## Ni3Al4 (C2/m), (001) surface, 13.6 Å film
GGA-PBE results
remark: doubtful: it includes the strain energy of another functional's geometry
γ$_{surf}$: 1.4 J/m^2

## rhombohedral Ca$_2$SeTe(11$\bar{2}$0) surface (R$\bar{3}$m), d$_{slab}$ = 6.5 Å
PET-OMAD-S (machine-learned potential) results
γ$_{surf}$: 0.8 J/m^2

## orthorhombic LaTaN$_2$O(110) surface (Fmmm), d$_{slab}$ = 5.6 Å
GGA-PBEsol results
γ$_{surf}$: 1.2 J/m^2

## cubic K$_2$PdCl$_6$(111) surface (Fm$\bar{3}$m), d$_{slab}$ = 23.0 Å
r2SCAN meta-GGA results
remark: doubtful: it includes the strain energy of another functional's geometry
γ$_{surf}$: 0.1 J/m^2